Simulation summary

Compound, Space group, Theory, Density [g/cm³], Mean distance to the nearest neighbour [Å], Lattice constant a [Å], Lattice constant b [Å], Lattice constant c [Å], Mean distance from Zr to its 4 nearest neighbours [Å]
HfZr₂TiO₈, Pmm2, DFT (PBE), 6.676, 2.032, 3.562, 3.566, 10.51, 2.051